Computed values

freestanding polar orthorhombic (Pmn2_1) HfO$_2$ (011) slab with 4 cation layers, indices referred to a 3.4 × 5.1 × 3.8 Å cell, clean surfaces, faces labeled by the as-cut polarization; one-shot HSE06 on r2SCAN+rVV10 orbitals and geometries (remark: not checked against measurements; the film left that phase as it relaxed, and what it became depends on the search; the k-mesh can miss a band edge); ionisation energy E$_I$ on the P+ side 7.55 eV; ionization energy of the negative polar surface 7.55 eV; electron affinity of the positive polar surface 1.97 eV; E$_{ea}$ (negatively polarised face) 1.97 eV; computed bandgap energy (counting any surface states) 5.6 eV
freestanding ZrO$_2$ membrane with (001) faces and 8 cation layers, derived from the monoclinic P21/c polymorph, H$_2$O adsorbed on both faces, 2 per 27 Å² on each; HSE06 on r2SCAN+rVV10 geometries (remark: not checked against measurements; sensitive to the arrangement of H; the k-mesh can miss a band edge); ionisation energy (mean of both faces) 7.14 eV; electron affinity χ (two-surface average) 1.87 eV; computed bandgap energy (counting any surface states) 5.3 eV
a free-standing (101) film of 8 cation layers cut from polar orthorhombic (Pca21) Hf0.5Zr0.5O2, polar axis c, Hf and Zr in alternate planes, bare; HSE06 on r2SCAN+rVV10 geometries (remark: not checked against measurements; the k-mesh can miss a band edge); ionisation energy E$_I$ on the P+ side 5.16 eV; ionization energy of the negative polar surface 7.42 eV; electron affinity of the positive polar surface 1.55 eV; E$_{ea}$ (negatively polarised face) 3.81 eV; computed bandgap energy (counting any surface states) 3.6 eV